First-principles data

A surface Ge atom (bonded to 3 Ge, and to C of the adsorbate; 0.4 Å below the adsorbate-free surface's top heavy atom) beside reacted GaMe3 (split into C2H6Ga (on Ge) and CH3 (on Ge)) on adsorbate-free Ge(100) with buckled Ge-Ge dimers in a p(2×2) arrangement (surface concentration Γ = 0.78 nm⁻²) was studied in PBEsol ΔSCF on r2SCAN+rVV10 geometries (remark: its lab check passed, but had no case like this; a 3p hole stands in for the 3d one; other products may be lower), where its BE(Ge 3d5/2) relative to E<sub>vac</sub> of the surface prior to adsorption (single-line experimental calibration) equals 33.78 eV and its ΔE<sub>B</sub>(Ge 3d5/2) relative to the substrate line equals -0.04 eV.